formula  symmetry  functional  result
K2PuSi2O6  R-3m  DFT-r2SCAN  magnitude of the Pu spin magnetic moment with spin-orbit coupling 3.39 Bohr magnetons
VAs3O9  Cc  DFT-HSE06  maximum absolute local magnetic moment on V (atomic-sphere integration) 1.54 Bohr magnetons
ZrH2Cl3  P63/mmc  DFT-HSE06  calculated energy gap 0.00 eV
LaBiO4  C2/c  DFT-r2SCAN  shear modulus 52.6 GPa; Young's modulus 138 GPa; Poisson ratio (ν) 0.31; density 7.67 g/cc; bulk modulus 120 GPa; AU 0.40